Calculated properties

With DFT-r2SCAN, we obtain for Tl2Cu2HfSe4 (C2/m) an E_form of -0.78 eV atom⁻¹.

With BEEF-vdW, we obtain for Ba3NiNb2O9 (P-3m1) (remark: doubtful: it includes the strain energy of another functional's geometry) an E_form of -2.73 eV atom⁻¹.

With DFT-HSE06, we obtain for Rb2Ag2HfO4 (C222) (remark: doubtful: it includes the strain energy of another functional's geometry) an E_form of -1.51 eV atom⁻¹.

Calculations on Cd5HgS4Se2 (P3m1) with DFT-PBEsol yield an E_form of -0.52 eV atom⁻¹.

Calculations on Cu3VSe2Te2 (I-4m2) with DFT (LDA) (remark: doubtful: it includes the strain energy of another functional's geometry) yield an E_form of -0.15 eV atom⁻¹.

With DFT-r2SCAN, we obtain for TaAu5 (P4/mmm) an E_form of -0.05 eV atom⁻¹.

Calculations on Li2PbSnS2Se2 (P-42_1m) with DFT-HSE06 yield an E_form of -0.86 eV atom⁻¹.

Calculations on SrNa2S2 (P-3m1) with DFT-r2SCAN yield an E_form of -1.74 eV atom⁻¹.

Calculations on IrAg2Ni (I4/mmm) with OFR2 (remark: doubtful: it includes the strain energy of another functional's geometry) yield an E_form of 0.47 eV atom⁻¹.

Calculations on RuNi3Co3Al (R3m) with SevenNet-0 (machine-learned potential) yield an E_form of -0.08 eV atom⁻¹.

With SevenNet-l3i5 (machine-learned potential), we obtain for Li4Co3IrTe8 (R-3m) an E_form of -0.29 eV atom⁻¹.

Calculations on SrAs (C2/m) with DFT-r2SCAN yield an E_form of -1.10 eV atom⁻¹.

With DFT-PBEsol, we obtain for RuCo2CuRh2Al6 (Pmm2) an E_form of -0.72 eV atom⁻¹.

With PET-OMat-S (machine-learned potential), we obtain for Ti3Pb (Pm-3m) an E_form of -0.04 eV atom⁻¹.

Calculations on Hf4Ru5In (P4/mmm) with DFT-PBEsol yield an E_form of -0.64 eV atom⁻¹.

Calculations on Ti2WMoS8 (Imm2) with DFT (LDA) yield an E_form of -1.37 eV atom⁻¹.

Calculations on GeSnS2Te2 (P-3m1) with BEEF-vdW yield an E_form of -0.02 eV atom⁻¹.

Calculations on Co2Te (Cmcm) with MACE-MPA-0 (machine-learned potential) (remark: doubtful: it includes the strain energy of another functional's geometry) yield an E_form of -0.04 eV atom⁻¹.

With DFT-r2SCAN, we obtain for Ti2Ni4InGa (P4/mmm) an E_form of -0.31 eV atom⁻¹.

Calculations on LiCaBN2 (I-4m2) with DFT-HSE06 yield an E_form of -1.00 eV atom⁻¹.

Calculations on SrSc2S4 (I422) with DFT-PBEsol yield an E_form of -1.77 eV atom⁻¹.

With BEEF-vdW, we obtain for Sc4Ag2InAl (R-3m) an E_form of -0.33 eV atom⁻¹.

Calculations on In4SiS4 (Cc) with DFT-PBEsol yield an E_form of -0.43 eV atom⁻¹.

Calculations on CrAu6In (P4/mmm) (FM) with rSCAN (remark: doubtful: it includes the strain energy of another functional's geometry) yield an E_form of -0.08 eV atom⁻¹.

With DFT-r2SCAN, we obtain for Heusler FeCo2In an E_form of 0.02 eV atom⁻¹.

Calculations on Ag2CuAlS4 (I-4) with PET-MAD-S 1.6 (machine-learned potential) yield an E_form of -0.50 eV atom⁻¹.

Calculations on Cu8Al3 (C2/m) with DFT-PBEsol yield an E_form of -0.20 eV atom⁻¹.

With DFT (LDA), we obtain for HfZrAsP (P-6m2) an E_form of -1.38 eV atom⁻¹.

Calculations on InCu2Sb (P4/mmm) with DFT-PBEsol yield an E_form of 0.20 eV atom⁻¹.

Calculations on CrMnPt4Al2 (P4/mmm) with DFT-PBEsol (remark: not the ground state) yield an E_form of -0.63 eV atom⁻¹.

Calculations on CsRbBr2I4 (R-3m) with DFT (LDA) yield an E_form of -1.44 eV atom⁻¹.

With optB86b-vdW, we obtain for Ni3P2 (P-4m2) (remark: doubtful: it includes the strain energy of another functional's geometry) an E_form of -0.40 eV atom⁻¹.